DFT results

MnBi2S4 (C2/m), spins ferromagnetic by GGA-PBEsol => calculated E_g 0.27 eV
Ta4Te5S3 (Cm) by HSE => density of states N(E) averaged over approximately E_F ± 0.4 eV 0.463 states/eV per atom
Al2NbVO8 (Pmma), +2.4% biaxial strain in the (001) plane by HSE => lattice parameter a 5.944 Å, b-axis length 5.930 Å, c 7.855 Å, density ρ 3.908 g/cm³, average nearest-neighbor distance ⟨d_NN⟩ 1.749 Å, shortest O–X distance (X in the first shell) 1.707 Å
NiO6Pb2Pt (R3) by PET-OMat-S (machine-learned potential) => average volume per atom 13.0 A^3/atom
S8Sn2TiV (P-3m1), -3.6% isotropic strain within the (0001) plane by HSE06+D3(BJ) => largest single-site spin moment (m_max) 1.185 μ_B
CoPd2Zn (P4mm), -0.75% isotropic strain within the (001) plane by DFT-LDA => average volume per atom 12.7 A^3/atom
CaNb2O8Ti (I-4m2) by GGA-PBEsol => average volume per atom 12.9 A^3/atom
C5Si4Ti (R3m), uniaxial [1-100] strain of +1% by r²SCAN => orientationally averaged effective hole mass (harmonic average) 0.835 m₀, E_strained − E_unstrained 1.358 meV/atom, stress along the uniaxial loading direction (positive for tension) 4.087 GPa
C14H10 (P21), at 2 GPa by PBEsol+D3(BJ) (remark: doubtful) => m_e* 2.49 m₀
In5MnYb (P4/mmm) by r²SCAN+SOC (remark: 4f moments left out) => density of states N(E) averaged over approximately E_F ± 0.2 eV 0.374 states/eV per atom, largest single-site spin moment (m_max) 3.740 μ_B, largest single-atom μ_orb (magnitude) 0.004 μ_B
Al8HfTi3 (Cm) by r²SCAN => density ρ 4.607 g/cm³, average nearest-neighbor distance ⟨d_NN⟩ 2.731 Å, lattice parameter a 7.883 Å, b-axis length 8.068 Å, c 6.407 Å, β (conventional cell) 107.9 deg
MgTiCdGa (Pmmm), -1.5% biaxial strain in the (010) plane by HSE => density of states N(E) averaged over approximately E_F ± 0.2 eV 0.306 states/eV per atom, average electron speed at the Fermi level 6.381 10⁵ m/s
C12H10N2Te2 (P1) by rVV10 (remark: doubtful: the cell isn't fully relaxed) => lowest zone-centre optic mode frequency (negative when imaginary) 35.52 1/cm
GaInLa6 (P-6m2) by r²SCAN => E_f -0.37 eV/atom
Co3FeNi6Pd4 (Pm) by r²SCAN => net magnetic moment μ 1.05 Bohr magnetons per atom
AlCu3Ti2 (Cmmm) by r²SCAN => density of states N(E) averaged over approximately E_F ± 0.2 eV 0.564 states/eV per atom, electron spin polarization in an energy window around E_F 20.32 %, largest single-site spin moment (m_max) 0.715 μ_B
O4Pb2Zr (I4/mmm) by GGA-PBEsol => m_e* 0.38 m₀
SnPt3S8 (C2/m) by rev-vdW-DF2 => orientationally averaged effective hole mass (harmonic average) 0.747 m₀
Mo3Nb3W (Fmm2) by EV93 => density of states N(E) averaged over approximately E_F ± 0.2 eV 0.626 states/eV per atom
Ba2MgUO6 (Fm-3m), +3% biaxial strain in the (111) plane by r²SCAN => E_strained − E_unstrained 18.28 meV/atom, mean in-plane stress (negative in compression) 6.359 GPa
Rh3SnTa12 (Fm-3) by PET-OMat-S (machine-learned potential) => shear modulus (VRH average) 89.83 GPa, VRH-averaged elastic modulus E 234.8 GPa, second-order elastic constant C11 395.3 GPa, second-order elastic constant C12 106.4 GPa, second-order elastic constant C44 64.72 GPa, VRH Poisson's ratio 0.307
KTe2Ti (R3m) by GGA-PBEsol (remark: without LO-TO splitting) => ω_max(Γ) 251 1/cm
NbSn4Ta (I422), +4.5% isotropic strain within the (110) plane by HSE => average volume per atom 23.6 A^3/atom
NiOsPt6 (P4/mmm) by PBEsol+DMFT => largest long-lived d-shell local moment in the paramagnetic state 0.441 μ_B, largest unscreened (instantaneous) d-shell local moment 1.045 μ_B, m*/m_band 1.397